[DFT (r2SCAN)] Pd2Ni3GeSi3 (Amm2, no. 38), neutral nickel vacancy defect (site 2 of 2), supercell of 36 atoms: density of states within about 0.4 eV of the Fermi level = 0.353 states/eV per atom
[hybrid DFT (HSE06)] FePdP (P4/nmm): density of states within about 0.4 eV of the Fermi level = 0.485 states/eV per atom